DFT results

crystal; space group; system; method; remark; maximum spin magnetic moment on a single atom [μ_B]
(11-20)-oriented HCoOCl surface; P63mc; film thickness 4.9 Å; DFT (r2SCAN); -; 2.532
Mg2VI6; P-1; -; rVV10; -; 2.739
RbCl2F; P4/mmm; neutral vacancy on the Cl sublattice (V_Cl), 32-atom supercell; DFT (r2SCAN); doubtful: two programs disagree under PBEsol; 0.541
BaMnP2Se8; P-3; -; r2SCAN+rVV10; -; 3.418
Zn7S4Te3; R3m; neutral Zn vacancy (site 3 of 7), 42-atom cell; DFT (LDA); -; 0.002
MgLa2FeS6; R-3; -; hybrid DFT (HSE06); -; 2.371
Fe2MnSnN; P4/mmm; substitutional Ga impurity at the Sn site (Ga_Sn), 25% Ga doping; hybrid DFT (HSE06); -; 3.258
NdTeCl; -; slab cut parallel to the (001) plane, ca. 8 Å thick, outermost tellurium exchanged for sulfur; hybrid DFT (HSE06); -; 2.875
V2Pt3Se5Te5; Cm; -; HSE06+D3(BJ); -; 1.492
Fr2AgSbCl6; Fm-3m; neutral H interstitial, 30-atom cell; DFT (r2SCAN); doubtful: two programs disagree under PBEsol; 0.811
andalusite (Al2SiO5); -; substitutional Sb impurity at the Si site (Sb_Si), sublattice concentration 1/4; DFT (PBEsol); doubtful: differences from other cells or methods may come from unequal k-meshes, smearings or other settings; 0.165
LaMnF5; C2/c; -; BEEF-vdW; not the ground state; 4.594
beta-BaV2P4O14; -; -; DFT (PBEsol); -; 1.591
LiMnPO5; P-1; neutral vacancy on the Mn sublattice (V_Mn) (site 2 of 2), 32-atom supercell; mBEEF; doubtful; 2.605
Sr2CuGe2O7; P-421m; -; hybrid DFT (HSE06); -; 0.787
Cs2KCrBr6; Fm-3m; (110) surface, 11.8 Å film; HSE12; -; 3.038
(1 1 0)-oriented Sr2Mn2SnO8 surface; C2/m; film thickness 10.4 Å; hybrid DFT (HSE06); -; 2.738
zircon-type scandium orthovanadate; I41/amd; substitutional Re impurity at the vanadium site (Re_V), sublattice concentration 1/8; DFT (r2SCAN); doubtful: two programs disagree under PBEsol; 0.830
(1 0 0)-oriented nickel tantalate surface; P42/mnm; film thickness 4.7 Å; DFT (PBEsol); -; 1.526
(1 1 0)-oriented Sr2Ru3O8 surface; C2/m; film thickness 16.2 Å; hybrid DFT (HSE06); -; 1.380
CrSnO2; P63/mmc; substitutional Cu impurity at the Cr site (Cu_Cr), sublattice concentration 1/8; vdW-DF2; -; 2.788
double perovskite La2ZnRhO6; -; -; hybrid DFT (HSE06); -; 0.633
(1 0 1)-oriented Fe4Pt5Ni surface; P4/mmm; film thickness 10.6 Å; hybrid DFT (HSE06); doubtful: the cells may be in different spin or electronic states, so their differences needn't come from the stated change; 3.638
(0 1 0)-oriented honeycomb layered Na3SbCo2O6 surface; -; film thickness 9.1 Å; hybrid DFT (HSE06); -; 2.688
scheelite-type strontium molybdate(VI); -; substitutional vanadium impurity at the Sr site, sublattice concentration 1/8; DFT (r2SCAN); doubtful: two programs disagree under PBEsol; 2.310
(11-20)-oriented nickel(III) fluoride surface; R-3; film thickness 12.0 Å; vdW-DF; -; 0.885
(0 1 0)-oriented copper divanadate surface; Fdd2; film thickness 15.2 Å; DFT (r2SCAN); not the ground state; 0.684
NbGaF6; P312; neutral Ga interstitial, 24-atom cell; DFT (PBEsol); doubtful: differences from other cells or methods may come from unequal k-meshes, smearings or other settings; 0.203
PuOI; P4/nmm; 2D slab, 2-layer slab; DFT (LDA); -; 4.647
(1 0 0)-oriented Cu2Ge3O8 surface; C2/m; film thickness 14.4 Å; r2SCAN+D3(BJ); not the ground state; 0.709
beta-zinc molybdenum oxide; -; substitutional Ge impurity at the O site (Ge_O) (2-fold site), 6.25% Ge doping; DFT (r2SCAN); doubtful: differences from other cells or methods may come from unequal k-meshes, smearings or other settings; 1.109
(11-20)-oriented Pb2TaRuO6 surface; R-3; film thickness 11.3 Å; r2SCAN+rVV10; -; 0.675